Computed values

Crystal  System  Functional  Remark  Result
amorphous SiO2 with 4.1 OH per nm²  reaction O-[C6H12BO2]* + MoO2Cl2 → O-MoOCl2(O[C6H12BO2])* at a full inhibitor layer of pinacolborane (bound by HBpin + H* → BC6H12O2* + H2; 2.8 per nm²), less one molecule per cell,, 1.45 nm² cell  r2SCAN+rVV10  one patch of a glass that a learned potential made; the slab has a lower form  Bader net atomic charge of the reacting B at the saddle point 2.42 e; Bader net atomic charge of the reacting Mo at the saddle point 2.56 e
otherwise H-covered 4H-SiC(0001)  reaction B(CH3)3(g) → B(CH3)2* + CH3* (dissociative adsorption) at two neighbouring top atoms (bare Si and bare Si), 0.98 nm² cell  r2SCAN+rVV10  -  Bader net atomic charge on the reacting B atom, transition state 1.34 e; Bader net atomic charge on the reacting C atom, transition state -0.77 e
clean (110) surface of W  reaction F* + BF2* → BF3 (ligand's removal by a reducing agent's fragment; following BF3 → BF2* + F*; the grafted B is bonded to two W of the surface), 1.13 nm² simulation cell  r2SCAN+rVV10  -  Bader net atomic charge on the reacting B atom, transition state 1.36 e